Calculations on Hf(NEt2)4 adsorbed on Si0.5Ge0.5(100)-(2×1), with one H on each dimer atom (coverage 0.41 per nm², intact) with HSE06-D3//r²SCAN+rVV10 (remark: not checked against measurements; one random arrangement of the alloy) yield an E_ads (negative for stable adsorption) of -0.98 eV.